Rh1 Si1 (Pnma), I interstitial, I kicks out one Si and occupies its site, I2 partial pressure of 1 bar, neglecting compound formation by PBEsol on rescaled r2SCAN geometries (remark: not checked against measurements; the lowest interstitial has a host atom off its site, which may take a high barrier to reach; the small cell strains the interstitial, raising its energy) => common logarithm of the equilibrium I-to-host atom ratio in solid solution at 100 °C -84.1, common logarithm of the equilibrium I-to-host atom ratio in solid solution at 400 °C -48.8, common logarithm of the equilibrium I-to-host atom ratio in solid solution at 800 °C -32.3